cubic Mn₂CoAl in F-43m by DFT (r2SCAN) (remark: doubtful: two programs disagree under PBEsol) => refractive index at 589 nm 2.619, extinction coefficient at 589 nm 2.518
Y2BiO2 in I4/mmm by mBEEF (remark: doubtful) => refractive index at 589 nm 0.957, extinction coefficient at 589 nm 0.253
tetragonal Rb₂CuAuC₄ in P4/mmm, 1 + 1 superlattice by DFT-PBEsol (remark: doubtful: two programs disagree under PBEsol) => refractive index at 589 nm 2.849, extinction coefficient at 589 nm 0.470
tetragonal V₂Ru₄ZnSi in P4/mmm, 1 + 1 superlattice by DFT-PBEsol (remark: doubtful: two programs disagree under PBEsol) => refractive index at 589 nm 5.836, extinction coefficient at 589 nm 4.459
tetragonal TiAuGeSi in P4/nmm by MN15-L (remark: doubtful) => refractive index at 589 nm 3.562, extinction coefficient at 589 nm 3.724
CdHgSn2Se2 in Pccm, 1 + 1 superlattice by SCAN (remark: doubtful) => refractive index at 589 nm 3.940
In2Ga2AsPSb2 in P2, 2 + 2 superlattice by DFT (r2SCAN) (remark: doubtful) => refractive index at 589 nm 3.566, extinction coefficient at 193 nm 2.442
cubic Zn₂C in Fm-3m by DFT (r2SCAN) (remark: doubtful: two programs disagree under PBEsol) => refractive index at 589 nm 4.106